Calculated properties

monoclinic ordered WSe<sub>1.25</sub>Te<sub>0.75</sub> (Pm) by DFT (PBEsol) (remark: doubtful: it includes the strain energy of another functional's geometry) -> E<sub>form</sub> -0.30 eV atom⁻¹
rhombohedral In<sub>7</sub>PAs<sub>5</sub>Sb (R3m) by DFT-LDA -> E<sub>form</sub> -0.18 eV atom⁻¹
hexagonal MgZn<sub>2</sub>O<sub>3</sub> (P6<sub>3</sub>mc) by MACE-MPA-0+D3(BJ) (machine-learned potential) -> E<sub>form</sub> -2.00 eV atom⁻¹
tetragonal tungsten trioxide (P4/ncc) by DFT (PBE) -> E<sub>form</sub> -2.17 eV atom⁻¹ [experiment: WO3 (P21/c): formation enthalpy -201.45 kcal/mol, or -2.1839 eV/atom (298 K, yellow form)]
Ni3Cu3Sn2 (R-3m) by r2SCAN meta-GGA (remark: doubtful: it includes the strain energy of another functional's geometry) -> E<sub>form</sub> -0.01 eV atom⁻¹
Pb3C2Ge (P21) by DFT (PBE) -> E<sub>form</sub> 1.14 eV atom⁻¹
monoclinic W<sub>2</sub>Mo<sub>2</sub>S<sub>3</sub>Te<sub>5</sub> (Pm) by DFT-LDA (remark: doubtful: it includes the strain energy of another functional's geometry) -> E<sub>form</sub> -0.47 eV atom⁻¹
tetragonal TiMoN<sub>2</sub> (P4/mmm) by RPBE (remark: doubtful: it includes the strain energy of another functional's geometry) -> E<sub>form</sub> -0.91 eV atom⁻¹
orthorhombic Gd<sub>3</sub>GaSb<sub>3</sub> (Cmce) by PBE+U -> E<sub>form</sub> -0.74 eV atom⁻¹
hexagonal ordered AlSe<sub>0.5</sub>S<sub>0.5</sub> (P-6m2) by PBE+D3(BJ) -> E<sub>form</sub> -0.78 eV atom⁻¹
orthorhombic Ba<sub>2</sub>Mn<sub>3</sub>Ir (Ama2) by DFT (PBE) -> E<sub>form</sub> 0.30 eV atom⁻¹
rhombohedral Ta<sub>4</sub>VC<sub>5</sub> (R-3m) by optB88-vdW (remark: doubtful: it includes the strain energy of another functional's geometry) -> E<sub>form</sub> -0.68 eV atom⁻¹
OsMnCoSi (F-43m) by MACE-MPA-0 (machine-learned potential) -> E<sub>form</sub> -0.32 eV atom⁻¹
orthorhombic InGaAlSb<sub>3</sub> (Imm2) by PET-OMAD-S (machine-learned potential) -> E<sub>form</sub> -0.10 eV atom⁻¹
trigonal ordered Mg<sub>0.75</sub>Zn<sub>0.25</sub>O (P-3m1), P-3m1 ordering, 25% unlike pairs by SevenNet-l3i5+D3(BJ) (machine-learned potential) -> E<sub>form</sub> -2.41 eV atom⁻¹
monoclinic Co<sub>4</sub>B<sub>3</sub> (C2/c) by MACE-MPA-0 (machine-learned potential) -> E<sub>form</sub> -0.28 eV atom⁻¹
hexagonal NbZrN<sub>2</sub> (P-6m2) by PET-OMAD-S (machine-learned potential) -> E<sub>form</sub> -1.64 eV atom⁻¹
rhombohedral GePbCSn (R3m) by DFT-LDA -> E<sub>form</sub> 0.86 eV atom⁻¹
PdHgP4 (Pc) by DFT (PBEsol) -> E<sub>form</sub> -0.11 eV atom⁻¹
hexagonal WNbP2Cl2 (No. 187) by r2SCAN meta-GGA (remark: doubtful: it includes the strain energy of another functional's geometry) -> E<sub>form</sub> -0.02 eV atom⁻¹
tetragonal FeCo<sub>2</sub>Pd (P4mm) by revPBE (remark: doubtful: it includes the strain energy of another functional's geometry) -> E<sub>form</sub> 0.01 eV atom⁻¹
tetragonal aluminum tantalate (P-4m2) by SevenNet-l3i5 (machine-learned potential) -> E<sub>form</sub> -2.68 eV atom⁻¹
cubic LiAgPtSn (F-43m) by MACE-MPA-0 (machine-learned potential) -> E<sub>form</sub> -0.44 eV atom⁻¹
monoclinic Ga<sub>6</sub>AlP<sub>2</sub>As<sub>5</sub> (Cm) by DFT (PBE) -> E<sub>form</sub> -0.38 eV atom⁻¹
RbLaIrO4 (I4mm) by DFT-LDA (remark: doubtful: it includes the strain energy of another functional's geometry) -> E<sub>form</sub> -2.13 eV atom⁻¹
orthorhombic HCrO<sub>2</sub> (Cmcm) by r2SCAN meta-GGA -> E<sub>form</sub> -1.90 eV atom⁻¹ [experiment: Cr2O3(H2O) (phase not stated): formation enthalpy -358 kcal/mol, or -1.94 eV/atom (298 K)]
GeBiSbTe4 (P2/m) by DFT (PBE) -> E<sub>form</sub> 0.01 eV atom⁻¹
monoclinic LuGa<sub>2</sub>AlO<sub>6</sub> (Cm) by WC (remark: doubtful: it includes the strain energy of another functional's geometry) -> E<sub>form</sub> -2.55 eV atom⁻¹
rhombohedral Li<sub>2</sub>Cl<sub>3</sub> (R-3c) by DFT (PBEsol) -> E<sub>form</sub> -1.44 eV atom⁻¹
hexagonal YCo<sub>4</sub>B (P6/mmm) by DFT (PBE) -> E<sub>form</sub> -0.30 eV atom⁻¹
Ni2AuCuSn4 (P2/m) by SevenNet-l3i5 (machine-learned potential) -> E<sub>form</sub> -0.19 eV atom⁻¹
tetragonal SrCdPb<sub>2</sub>S<sub>6</sub> (I-42m) by SevenNet-l3i5 (machine-learned potential) -> E<sub>form</sub> -0.44 eV atom⁻¹